First-principles data

diamond cubic Si [No. 227], Cr at a substitutional site (Cr$_\text{Si}$), charge -1, spin 3/2, about C3v symmetry, nucleus: Si with 4 Si at 2.34 to 2.36 Å, 5.86 Å from the atom with the most spin, mean of 3 alike; r2SCAN on HSE06 geometries (remark: the isotropic part lacks core polarization); A$_{iso}$(²⁹Si): -4.68 MHz; anisotropic part b of the silicon-29 hyperfine interaction (where A∥ = a + 2b): -0.35 MHz